Simulation summary

fcc Cu Σ3(112)[1-10] symmetrical tilt grain boundary with Mg solute (one solute per 0.63 nm² of GB, occupying the Cu site that is most compressed) was studied in r²SCAN (remark: this method missed its lab check), where its energy of the segregated solute minus that of the solute on a substitutional site in bulk Cu equals 0.24 eV.